Calculations on Ta2TiPt2Se10 (P1) with r²SCAN+D3(BJ) yield an electronic density of states near the Fermi level (within about 0.4 eV) of 0.313 states/eV per atom.
With N12, we obtain for a nickel atom occupying a palladium lattice site in Ca3PdAg2 (P4/mmm) (1 of 4 replaced) a substitution energy E_sub of 1.33 eV.